Calculated properties

Calculations on an N atom (in C7H11NZr; bonded to 2 C and Zr, and to Ga of the surface) of the adsorbed product of the step O-H* + O-Zr(C5H5)(NMe2)2* → (O)2Zr(C5H5)(NMe2)* + HNMe2 (earlier: ZrCp(NMe2)3 binds at O-H and loses NMe2 as HNMe2) on amorphous InGaZnO4 with 6.9 OH per nm² (coverage 0.86 per nm²) with r2SCAN ΔSCF on r2SCAN+rVV10 geometries (remark: not checked against measurements; one small patch, and a learned potential made the glass; the surface is metastable, as it has a lower form; the product may have lower forms) yield a nitrogen 1s core-level binding-energy shift relative to gas-phase CpZr(NMe2)3 N bonded to 2 C and Zr, averaged over 3 atoms of 1.18 eV, an initial-state part of the N 1s shift (relative to N bonded to 2 C and Zr in gaseous ZrCp(NMe2)3, a mean over 3 such atoms) of 2.11 eV and a final-state (screening) part of the N 1s shift (relative to N bonded to 2 C and Zr in gaseous ZrCp(NMe2)3, a mean over 3 such atoms) of -0.93 eV.
Calculations on an N atom (bonded to 2 C and Hf, and to Hf of the surface; N-C 1.47 to 1.48 Å, N-Hf 2.52 Å, N-surface Hf 2.18 Å) of intact adsorbed HfCp(NMe2)3 on pristine (001) facet of m-HfO2 (at a coverage of 0.95/nm²) with HSE06 ΔSCF on r2SCAN+rVV10 geometries (remark: not checked against measurements; the surface is metastable, as it has a lower form; partly dissociated, with a bond stretched by over 18%; a bond of the surface opens) yield a N 1s CLS referenced to N bonded to 2 C and Hf in free CpHf(NMe2)3, average of 3 like atoms of 0.80 eV.
Calculations on an N atom (in C6H18N3Ti; bonded to 2 C and Ti, and to Y of the surface; one of 2 alike) of the adsorbed product of the step O-H* + Ti(NMe2)4 → O-Ti(NMe2)3* + HNMe2 on hydroxylated bixbyite Y2O3(111) surface with 3.1 bridging OH groups per nm² (at a coverage of 0.52/nm²) with PBEsol ΔSCF on r2SCAN+rVV10 geometries (remark: not checked against measurements; the product may have lower forms) yield a N 1s XPS chemical shift vs. N bonded to 2 C and Ti in gas-phase Ti[N(CH3)2]4 of -0.61 eV.
With r2SCAN ΔSCF on r2SCAN+rVV10 geometries, we obtain for an N atom (bonded to 2 C and Si, and to Al of the surface) of intact adsorbed SiMe3(NMe2) on bare non-crystalline Al2O3 (at a coverage of 0.90/nm²) (remark: not checked against measurements; one small patch, and a learned potential made the glass; at best metastable, as a reacted form is lower) a N 1s core-level shift relative to N bonded to 2 C and one Si in gas-phase SiMe3(NMe2) of 1.78 eV, an initial-state contribution to the N 1s core-level shift relative to N bonded to 2 C and Si in gas-phase SiMe3(NMe2) of 2.74 eV and a core-hole screening contribution to the N 1s BE shift with respect to N bonded to 2 C and one Si in the free Me3SiNMe2 molecule of -0.96 eV.
Calculations on an N atom (in H7NSi3; bonded to 3 Si) of reacted trisilylamine (split into H7NSi3 (on N) and 2 × H (on Al)) on pristine AlN (10-10) facet (at a coverage of 1.08/nm²) with HSE06 ΔSCF on r2SCAN+rVV10 geometries (remark: not checked against measurements; other products may be lower) yield a N 1s XPS peak shift in binding energy, referenced to N with 3 bonded Si neighbours in SiH3(NSi2H6) vapour of -0.85 eV.
With HSE06 ΔSCF on r2SCAN+rVV10 geometries, we obtain for an N atom (in a molecule with no bond to the surface; bonded to 2 C and Ta; one of 3 alike) of intact adsorbed Ta(NtBu)(NEt2)3 on NH2/NH-terminated β-Si3N4(0001) with 6.0 NH2 nm⁻² and 6.0 NH nm⁻² (at a coverage of 0.67/nm²) (remark: not checked against measurements) a N 1s core-electron binding-energy shift compared with N bonded to 2 C and Ta in isolated gas-phase Ta(NtBu)(NEt2)3 of -0.76 eV.
Calculations on an N atom (in C8H25HfN4; bonded to 2 C and Hf; one of 3 alike) of reacted Hf(NMe2)4 (split into C6H18HfN3 (on O) and C2H7N (with H from the slab, with no bond to the surface)) on GaN(10-10) with 1 ML of OH on Ga and 1 ML of H on N (1 ML = one per top-layer atom of that element) (at a coverage of 1.01/nm²) with HSE06 ΔSCF on r2SCAN+rVV10 geometries (remark: not checked against measurements; other products may be lower) yield a N 1s binding energy shift relative to N bonded to 2 C and one Hf in gas-phase TDMAH of -1.37 eV.
Calculations on an N atom (bonded to 2 C and Zr, and to Si of the surface) of intact adsorbed Zr(NMe2)4 on F-terminated Si(100)-(2×1) (one F per dimer atom) (at a coverage of 0.85/nm²) with PBEsol ΔSCF on r2SCAN+rVV10 geometries (remark: not checked against measurements; at best metastable, as a reacted form is lower) yield a nitrogen 1s binding energy minus that of nitrogen bonded to 2 carbon atoms and one zirconium atom in gaseous Zr(NMe2)4 of 2.05 eV.
Calculations on an N atom (bonded to 3 Si at 1.64 to 1.70 Å; 4.6 Å from the defect's centre; 3.7 Å into the amorphous Si3N4 from the interface at the N face (000-1) of Al0.25Ga0.75N) at an N vacancy (charge +1; 0.8 Å into the Al0.25Ga0.75N from the interface at the N face (000-1) of Al0.25Ga0.75N) in a stack of Si3N4 on the polar faces of Al0.25Ga0.75N with r2SCAN ΔSCF on HSE06 geometries (remark: atoms' shifts narrowly missed their lab check; one small model of the interface) yield a N 1s binding energy shift with respect to the same atom without the defect of 0.20 eV.
With HSE06 ΔSCF on r2SCAN geometries, we obtain for substitutional Sn complexed with substitutional N in diamond (carbon) (charge +1, atom: N with 3 C at 1.51 Å and 1 Sn at 1.91 Å, part of the defect) (remark: such values missed their lab check; one k-point can split like atoms by about 0.3 eV) a N 1s core-level shift with respect to N_C in the +1 charge state of -1.42 eV.
Calculations on a Mg-for-B substitution complexed with a B antisite on the N site in hexagonal boron nitride (at the measured lattice, charge -1, atom: N with 2 B at 1.39 to 1.40 Å and 1 Mg at 1.93 Å, 1.6 Å from the defect) with HSE06 ΔSCF on r2SCAN geometries (remark: such values missed their lab check) yield a N 1s core-level shift relative to the perfect crystal of -2.91 eV.
Calculations on an N atom (bonded to 3 Ge at 1.82 to 1.88 Å; 3.7 Å from the defect's centre; 0.9 Å into the amorphous GeO2 from the interface) at a Ge dangling bond (backed by three Ge) (charge 0; spin moment 1 μB; 0.9 Å into the Ge from the interface) in a stack of nitrided GeO2 on (001) germanium with r2SCAN ΔSCF on HSE06 geometries (remark: atoms' shifts narrowly missed their lab check; one small model of the interface; the mean of any spin-split line) yield a N 1s binding energy shift with respect to the same atom without the defect of -0.05 eV.
Calculations on an N atom (bonded to 1 Si at 1.89 Å and 3 Ga at 1.97 to 1.98 Å; bonded to the added Si; 1.6 Å into the GaN from the interface at the Ga face (0001) of GaN) at a Ga dangling bond (backed by three N) with Si in place of the Ga (charge 0; 0.7 Å into the GaN from the interface at the Ga face (0001) of GaN) in a stack of Al2SiO5 on GaN(0001) with HSE06 ΔSCF (remark: atoms' shifts narrowly missed their lab check; one small model of the interface) yield a N 1s core-level shift relative to the mean binding energy inside defect-free GaN of 0.10 eV.
With PBEsol ΔSCF on r2SCAN+rVV10 geometries, we obtain for an N atom (in C4H12N2Si; bonded to 2 C and Si) of reacted SiH2(NMe2)2 (split into C4H12N2Si (on Ir and O), H (on O) and H (on Ir)) on (2×2) phase of fcc-site O on Ir(111) at 1/4 ML coverage (at a coverage of 0.98/nm²) (remark: not checked against measurements; other products may be lower) a core-level N 1s binding-energy shift (relative to N bonded to 2 C and Si in gaseous SiH2(NMe2)2, after adding the adsorbate-free surface's work function) of -0.02 eV.
With r2SCAN ΔSCF on r2SCAN+rVV10 geometries, we obtain for an N atom (in C8H27HfN4; bonded to H, 2 C and Hf; donating an H bond to O; one of 3 alike) of reacted Hf(NMe2)4 (turned into C8H27HfN4 (with H3 from the slab, on O)) on TiN(111) with a complete O monolayer at the would-be N positions and 1/3 ML of H bound to O (at a coverage of 0.62/nm²) (remark: not checked against measurements; an idealized termination; other products may be lower; the hole is probably overscreened in this small cell) a N 1s core-level shift relative to N bonded to 2 C and Hf in gas-phase Hf(NMe2)4 (adsorbate-free surface's work function added) of 1.50 eV and a final-state (screening) part of the N 1s shift (relative to N bonded to 2 C and Hf in gaseous Hf(NMe2)4, after adding the adsorbate-free surface's work function) of -1.27 eV.
With RPBE ΔSCF on r2SCAN+rVV10 geometries, we obtain for an N atom (bonded to 2 C and Hf, and to Pd of the surface; one of 2 alike) of intact adsorbed Hf(NMe2)4 on clean Pd(111) (at a coverage of 0.95/nm²) (remark: not checked against measurements) a N 1s core-level shift relative to N bonded to 2 C and Hf in gas-phase Hf(NMe2)4 (adsorbate-free surface's work function added) of -0.05 eV.
With r2SCAN ΔSCF on r2SCAN+rVV10 geometries, we obtain for an N atom (bonded to 2 C and Hf) of intact adsorbed Hf(NMe2)4 on bare β-Ga2O3(010) (coverage 0.73 per nm²) (remark: not checked against measurements; the surface is metastable, as it has a lower form; partly dissociated, with a bond stretched by over 18%; a bond of the surface opens) a N 1s binding energy shift relative to N bonded to 2 C and one Hf in gas-phase TDMAH of 0.66 eV, an initial-state contribution to the N 1s core-level shift relative to N bonded to 2 C and Hf in gas-phase Hf(NMe2)4 of 1.60 eV and a ΔBE_final-state(N 1s) vs. N bonded to 2 C and Hf in Hf(NMe2)4(g) of -0.94 eV.
With PBEsol ΔSCF on HSE06 geometries, we obtain for an N atom (bonded to 1 H at 1.01 Å and 2 Si at 1.67 to 1.72 Å; 5.7 Å from the defect's centre; 1.5 Å into the amorphous Si3N4 from the interface) at an N vacancy (charge 0; spin moment 1 μB; 1.2 Å into the amorphous Si3N4 from the interface) in a stack of Si3N4-covered Si(111) (remark: atoms' shifts narrowly missed their lab check; one small model of the interface; the mean of any spin-split line) a N 1s binding energy shift with respect to the same atom without the defect of -0.06 eV.
Calculations on an N atom (bonded to 2 C and Hf; N-C 1.45 Å, N-Hf 2.04 Å) of intact adsorbed Hf(NEtMe)4 on bare Cu(111) (coverage 0.67 per nm²) with PBEsol ΔSCF on r2SCAN+rVV10 geometries (remark: not checked against measurements) yield a core-level N 1s binding-energy shift (relative to N bonded to 2 C and Hf in gaseous Hf(NEtMe)4, after adding the adsorbate-free surface's work function) of 0.02 eV.
With HSE06 ΔSCF on r2SCAN+rVV10 geometries, we obtain for an N atom (bonded to 2 C and Hf; one of 2 alike) of intact adsorbed Hf(NMe2)4 on pristine InP (110) facet (at a coverage of 0.68/nm²) (remark: not checked against measurements) a N 1s binding energy shift relative to N bonded to 2 C and one Hf in gas-phase TDMAH of -0.12 eV.
With r2SCAN ΔSCF on HSE06 geometries, we obtain for an N atom (bonded to 1 Al at 1.79 Å and 2 Ga at 1.84 to 1.85 Å; 0.0 Å from the defect's centre; 1.0 Å into the Al0.25Ga0.75N from the interface at the N face (000-1) of Al0.25Ga0.75N) at an N dangling bond (backed by two Ga and one Al) (charge -1; 1.0 Å into the Al0.25Ga0.75N from the interface at the N face (000-1) of Al0.25Ga0.75N) in a stack of SiO2/Al0.25Ga0.75N stack with interfaces on the polar Al0.25Ga0.75N faces (remark: atoms' shifts narrowly missed their lab check; one small model of the interface) a N 1s binding energy shift with respect to the same atom without the defect of -2.84 eV.
With PBEsol ΔSCF on r2SCAN+rVV10 geometries, we obtain for an N atom (in CH6AlN2; bonded to H, N and Al; accepting an H bond from O) of the adsorbed product of the step O-AlMe2* + N2H4 → O-AlMe(NHNH2)* + CH4 (earlier: AlMe3 monomer binds at O-H and loses Me as CH4) on α-cristobalite SiO2(101) slab with single (Q3) silanols at a coverage of 4.9 nm⁻² (at a coverage of 0.61/nm²) (remark: not checked against measurements; the product may have lower forms) a N 1s XPS chemical shift referenced to the N atom bonded to N and 2 H in the free N2H4 molecule of -0.88 eV.
Calculations on an N atom (in C8H23N2Si; bonded to 2 C and Si) of reacted SiH2(NEt2)2 (turned into C8H23N2Si (with H from the slab, on Ru)) on Ru(0001), with a full layer of H in fcc hollows (coverage 0.63 per nm²) with PBEsol ΔSCF on r2SCAN+rVV10 geometries (remark: not checked against measurements; other products may be lower) yield a core-level N 1s binding-energy shift (relative to N bonded to 2 C and Si in gaseous SiH2(NEt2)2, after adding the adsorbate-free surface's work function) of -0.03 eV.
Calculations on an N atom (bonded to 6 Ti at 2.05 to 2.14 Å; 3.0 Å from the defect's centre; 1.1 Å into the electrode from the electrode's outer plane that the polarization points towards) at C on N's site (1.1 Å into the electrode from the electrode's outer plane that the polarization points towards) in a stack of orthorhombic Hf0.5Zr0.5O2 thin film between (111)-oriented TiN electrodes, with 5.6 additional oxygen atoms per square nanometer with PBEsol ΔSCF on r2SCAN geometries (remark: atoms' shifts narrowly missed their lab check; one small model of the interface; the oxide has a head-to-head domain wall) yield a N 1s binding energy shift with respect to the same atom without the defect of -0.10 eV, an initial-state contribution to the N 1s core-level shift relative to the same atom without the defect of -0.07 eV and a final-state contribution to the N 1s core-level shift relative to the same atom without the defect of -0.03 eV.
With HSE06 ΔSCF on r2SCAN geometries, we obtain for Mg on Ga's site next to N on As's site in zinc-blende GaAs [F-43m] (charge -1, atom: N with 3 Ga at 2.02 Å and 1 Mg at 2.12 Å, part of the defect) (remark: such values missed their lab check; one k-point can split like atoms by about 0.3 eV) a N 1s core-level shift with respect to N_As in the 0 charge state of -0.68 eV.
With HSE06 ΔSCF on r2SCAN+rVV10 geometries, we obtain for an N atom (bonded to H, C and N; donating an H bond to O) of intact adsorbed 1,2,4-triazole on monoclinic ZrO2(-111) hydroxylated to 4.5 bridged OH groups/nm² (at a coverage of 0.75/nm²) (remark: not checked against measurements) a core-level N 1s binding-energy shift (relative to N bonded to H, C and N in gaseous triazole) of -1.39 eV.
With PBEsol ΔSCF on r2SCAN+rVV10 geometries, we obtain for an N atom (bonded to 3 Si) of intact adsorbed trisilylamine on bare anatase TiO2(101) (coverage 0.86 per nm²) (remark: not checked against measurements; at best metastable, as a reacted form is lower) a N 1s XPS peak shift in binding energy, referenced to N with 3 bonded Si neighbours in SiH3(NSi2H6) vapour of -0.39 eV.
With r2SCAN ΔSCF on r2SCAN+rVV10 geometries, we obtain for an N atom (in NH2; bonded to 2 H, and to 2 Al of the surface; one of 2 alike) of the adsorbed product of the step N2H4 → NH2* + NH2* (N2H4 dissociates at its N-N bond) on bare Al(111) (coverage 0.91 per nm²) (remark: not checked against measurements; the product may have lower forms) a work-function-corrected N 1s BE shift (adsorbate-free surface Φ added) relative to N bonded to 2 H and N in gas-phase N2H4 of -3.02 eV, a ΔBE_initial(N 1s) vs N bonded to 2 H and N in gas-phase N2H4 (adsorbate-free surface WF added) of 0.69 eV and a final-state contribution ΔE_final to the N 1s BE shift from N bonded to 2 H and N in gaseous N2H4 (vacuum-referenced by adding the adsorbate-free surface's work function) of -3.71 eV.
With HSE06 ΔSCF, we obtain for an N atom (bonded to 1 H at 1.01 Å, 1 Al at 1.90 Å and 2 Ga at 1.97 Å; bonded to the added H; 6.4 Å into the Al0.25Ga0.75N from the interface at the N face (000-1) of Al0.25Ga0.75N) at interstitial H (charge +1; 5.4 Å into the Al0.25Ga0.75N from the interface at the N face (000-1) of Al0.25Ga0.75N) in a stack of Al2O3 on Al0.25Ga0.75N(0001) (remark: atoms' shifts narrowly missed their lab check; one small model of the interface; the glass has partly ordered) a N 1s core-level shift relative to the mean binding energy inside defect-free Al0.25Ga0.75N of 1.39 eV.
With r2SCAN ΔSCF on r2SCAN+rVV10 geometries, we obtain for an N atom (bonded to 2 C and Hf, and to Pt of the surface; one of 3 alike) of intact adsorbed HfCp(NMe2)3 on bare Pt(111) (coverage 0.94 per nm²) (remark: not checked against measurements) a core-level N 1s binding-energy shift (relative to N bonded to 2 C and Hf in gaseous HfCp(NMe2)3, a mean over 3 such atoms, after adding the adsorbate-free surface's work function) of 1.67 eV, an initial-state part of the N 1s shift (relative to N bonded to 2 C and Hf in gaseous HfCp(NMe2)3, a mean over 3 such atoms, after adding the adsorbate-free surface's work function) of 4.20 eV and a final-state (screening) part of the N 1s shift (relative to N bonded to 2 C and Hf in gaseous HfCp(NMe2)3, a mean over 3 such atoms, after adding the adsorbate-free surface's work function) of -2.53 eV.